DFT results

C11H14N2O4 (P21, #4) / r2SCAN+rVV10 / energy offset between the first and second valence bands 0.00 eV
Cs8HBr4Cl3 (R-3m, #166) / r2SCAN+rVV10 / energy offset between the first and second valence bands 1.72 eV